* Br12 Cs4 Li1 Mn3 (Im-3m, No. 229): r2SCAN+U+rVV10 mean atomic volume 30.5 A^3/atom
* Au1 Sc2 (Pnma, No. 62): r2SCAN meta-GGA unscreened Drude plasma energy 2.01 eV, lowest bare plasma energy over all polarisations 1.57 eV, plasmonic figure of merit −ε′/ε″ at 633 nm 0.08, opaque-surface solar absorptance α_sol 49 %, visible light transmission (VLT) through a 10 nm film 33 %, average interband ε₂ between 800 and 2500 nm 26